LAK on r2SCAN geometries predicts that a Ga atom (bonded to 4 O; 3.60 Å from the defect) at interstitial H (charge +1; as a hydroxyl; nearest metals Ga at 2.3 Å, Zn at 2.5 Å, Zn at 2.7 Å, In at 2.8 Å and In at 3.5 Å) in a-InGaZnO4 cooled at a rate of 270 × 10¹² K/s (remark: such values missed their lab check; a learned potential made the glass; includes a lasting rearrangement of the glass) has a quadrupole coupling C_Q of ⁷¹Ga of 8.4 MHz.